{"formula": "gaseous NbBr5", "case": "name: niobium pentabromide", "xc": "binary-encounter-Bethe (BEB) theory on Hartree-Fock orbitals with an ωB97M-V threshold", "remark": "not checked against measurements; Hartree-Fock's electronic state may differ from DFT's", "total electron impact ionisation cross-section at 12 eV [Å²]": 0.880, "total electron impact ionisation cross-section at 15 eV [Å²]": 4.03, "total electron impact ionisation cross-section at 20 eV [Å²]": 10.2, "total electron impact ionisation cross-section at 30 eV [Å²]": 17.3, "total electron impact ionisation cross-section at 50 eV [Å²]": 22.2, "total electron impact ionisation cross-section at 70 eV [Å²]": 22.7}